At the r²SCAN level, ordered Mg₀.₄Cd₀.₆Te [I4̄m2] shows an average volume per atom of 34.6 Å³/atom.
At the LDA level, TiNbMoSi₆ (titanium niobium molybdenum silicide) [P2] shows a density of states N(E) averaged over approximately EF ± 0.2 eV of 0.336 states/eV per atom.